First-principles data

Crystal  Symmetry  System  Theory  Result
Ba2LaNbO6  Pmm2, No. 25  -  r²SCAN  me* 1.50 m_e
Sn3P2S3  P-62m, No. 189  -  PET-OMat-S (machine-learned potential)  ΔEf 0.3 eV atom⁻¹
Ge3C  Cm, No. 8  -  GFN1-xTB (tight binding)  lowest zone-centre optic mode frequency (negative when imaginary) 41.66 cm⁻¹
C11b Cr2Al  I4/mmm  -1% uniaxial strain along [110]  GGA-PBE  lowest zone-centre optic mode frequency (negative when imaginary) 212.8 cm⁻¹